{"formula": "trigonal WSTe", "sg": "P-3m1", "case": "2D sheet, 5-layer slab", "xc": "r2SCAN", "remark": "doubtful", "electron affinity [eV]": 4.78}
{"formula": "tetragonal WSi2", "sg": "I4/mmm", "case": "-3.6% biaxial strain in the (001) plane", "xc": "r2SCAN", "N(E) within ~0.4 eV of EF [states/eV per atom]": 0.124}
{"formula": "ordered K0.5Na0.5H", "case": "(110) slab, film thickness ~10 Å, {100}-oriented with respect to the parent cubic axes, Tl in place of the outermost K", "xc": "LDA", "vertical height h between the lowest and highest atoms [Å]": 7.707, "minimum distance d_min from a substitution site to any atom in the rest of the slab [Å]": 2.259}
{"formula": "orthorhombic Ta3CN2(010)", "sg": "Amm2", "case": "9.2 Å thick film", "xc": "PBE", "N(E) within ~0.2 eV of EF [states/eV per atom]": 0.478}
{"formula": "NaLaO2", "sg": "R-3m", "case": "(11-20) surface, 7.3 Å film", "xc": "PBEsol", "mean nearest-neighbour distance [Å]": 2.265, "slab thickness between the outermost nuclei [Å]": 5.369, "minimum interatomic distance [Å]": 2.253}
{"formula": "monoclinic Ga2Al2SbAs3", "sg": "C2", "case": "zinc atom occupying an aluminum lattice site (Zn_Al) (next to 4 As), 1 out of 12", "xc": "MACE-MPA-0 (machine-learned potential)", "substitutional energy [eV]": 0.40}
{"formula": "SnCu", "case": "(10-10) film, about 7 Å thick, with Au for the outermost Sn", "xc": "RPBE", "calculated bandgap [eV]": 0.00}
{"formula": "monoclinic ZrO2", "sg": "P2_1/c", "measured": "formation enthalpy -263.04 kcal/mol, or -3.8022 eV/atom (α, monoclinic, single crystal, 298.15 K)", "xc": "PBE", "E_f [eV per atom]": -3.44}
{"formula": "rhombohedral ScAlIn2O6 (scandium aluminum indium oxide)", "sg": "R3", "xc": "PBEsol", "direction-averaged hole mass mh (harmonic mean) [mₑ]": 1.552, "VRH shear modulus G [GPa]": 77.28, "VRH-averaged elastic modulus E [GPa]": 203.4, "C11 [GPa]": 321.1, "C12 [GPa]": 164.4, "C13 [GPa]": 116.7}
{"formula": "orthorhombic AuCuSn8 intermetallic", "sg": "C222", "case": "(010) surface, 12.2 Å thick film", "xc": "SevenNet-l3i5 (machine-learned potential)", "surface energy [J m⁻²]": 0.21}
{"formula": "cubic Sc4PdPt3Sb4 (scandium palladium platinum antimonide)", "sg": "P-43m", "xc": "PBEsol", "average volume per atom [Å^3/atom]": 20.9}
{"formula": "rhombohedral Sc2Ni2SnTe (scandium nickel tin telluride)", "sg": "R3m", "case": "(11-20) surface, 6.4 Å thick film", "xc": "PET-OMat-S (machine-learned potential)", "surface energy [J m⁻²]": 1.23}
{"formula": "hexagonal Zr3CuAu3Pb2 intermetallic", "sg": "P-62m", "xc": "PBEsol", "N(E) within ~0.4 eV of EF [states/eV per atom]": 0.505}
{"formula": "hexagonal Ge3C", "sg": "P-6m2", "case": "neutral carbon vacancy defect (Vac_C), supercell size: 32 atoms", "xc": "r2SCAN", "average outward relaxation of the first-neighbor shell around the defect [Å]": 0.234, "maximum host-atom displacement Δr_max [Å]": 0.318}
{"formula": "monoclinic HfZrS3Se", "sg": "Pm", "xc": "PBE+D3(BJ)", "direction-averaged hole mass mh (harmonic mean) [mₑ]": 0.599, "VRH shear modulus G [GPa]": 27.37, "VRH-averaged elastic modulus E [GPa]": 66.32}
{"formula": "Si5Ge3Sn2", "sg": "R3m", "case": "Sb substituting for Sn (next to 4 Si), 25% Sb", "xc": "optB88-vdW", "N(E) within ~0.4 eV of EF [states/eV per atom]": 0.218}
{"formula": "monoclinic Sn5Si9 (tin silicide)", "sg": "Cm", "case": "bismuth atom occupying a tin lattice site (Bi_Sn) (site 3 of 5), 1 out of 15", "xc": "LDA", "N(E) within ~0.4 eV of EF [states/eV per atom]": 0.126}
{"formula": "Li6SbAsO8", "sg": "P2", "case": "neutral Li vacancy (site 4 of 6), 32-atom cell", "xc": "PBEsol", "total spin magnetic moment of the cell [Bohr magnetons]": 0.970, "maximum spin magnetic moment on a single atom [Bohr magnetons]": 0.220}
{"formula": "orthorhombic SnGeSi(100)", "sg": "Imm2", "case": "hydrogen-terminated film, 4.1 Å thick", "xc": "PBEsol", "slab thickness between the outermost non-H nuclei [Å]": 2.135, "minimum pair distance r_min (H atoms omitted) [Å]": 2.378}
{"formula": "NiTi2", "sg": "Fm-3m", "case": "(111) surface, 16.9 Å film", "xc": "PBEsol", "N(E) within ~0.2 eV of EF [states/eV per atom]": 1.780}
{"formula": "tetragonal NaSn5 intermetallic", "sg": "P-42_1m", "case": "cadmium atom occupying a sodium lattice site (Cd_Na), 1 out of 4", "xc": "r2SCAN", "substitutional energy [eV]": 1.28}
{"formula": "trigonal HgCd2STe2", "sg": "P3m1", "xc": "HSEsol", "calculated maximum bandgap in the neighbourhood of the Fermi energy [eV]": 0.302, "calculated occupied-unoccupied gap [eV]": 0.302}
{"formula": "monoclinic ZnGeN2(010)", "sg": "P2_1/c", "case": "15.9 Å thick film", "xc": "PBEsol", "mean nearest-neighbour distance [Å]": 1.882, "slab thickness between the outermost nuclei [Å]": 14.50, "minimum interatomic distance [Å]": 1.762}
{"formula": "monoclinic MgSnZn6O8 (magnesium tin zinc oxide)", "sg": "Cm", "xc": "LAK", "remark": "doubtful: it includes the strain energy of another functional's geometry", "enthalpy of mixing ΔH_mix from the Cm end members MgZn3O4 and SnZn3O4 [meV atom⁻¹]": 41.39}
{"formula": "monoclinic Co2GeS2Se(001)", "sg": "P2_1", "case": "16.6 Å thick film", "xc": "PBEsol", "surface energy [J m⁻²]": 0.92}
{"formula": "MnP-type NiSi(100)", "sg": "Pnma", "case": "10.2 Å thick film", "measured": "NiSi (Pnma): work function 4.82 eV", "xc": "PBEsol", "workfunction [eV]": 4.87}
{"formula": "Ge4P2BrCl", "case": "2D sheet", "xc": "PBE", "remark": "doubtful", "electron affinity [eV]": 4.18}
{"formula": "AlN (aluminum nitride)", "measured": "band gap 6.2 eV (wurtzite, 300 K, direct)", "xc": "PBE0@PBE", "calculated minimum direct energy gap [eV]": 6.182}
{"formula": "HfO2", "sg": "P42/nmc", "case": "neutral Hf vacancy, under +2.25% of biaxial strain in the (001) plane, 24-atom cell", "xc": "PBE", "total spin magnetic moment of the cell [Bohr magnetons]": 4, "maximum spin magnetic moment on a single atom [Bohr magnetons]": 0.586}
{"formula": "orthorhombic Ga(010)", "sg": "Cmce", "case": "7.6 Å thick film", "measured": "Ga (Cmce): mean surface energy 0.77 J/m² (293 K)", "xc": "PBEsol", "surface energy [J m⁻²]": 0.93}
{"formula": "lonsdaleite (C)", "sg": "P63/mmc", "case": "(10-10) surface, 8.7 Å film, hydrogen-capped", "measured": "bulk C (diamond, Fd-3m): smallest direct gap 7.12 eV (single crystal, 133 K, reflectance)", "xc": "PBE+D3(BJ)", "calculated minimum direct energy gap [eV]": 2.154}
{"formula": "Zr2SnPtS8", "sg": "C2/m", "case": "sheet, 1 layer", "xc": "r²SCAN+D3(BJ)", "cleavage energy [J m⁻²]": 0.33}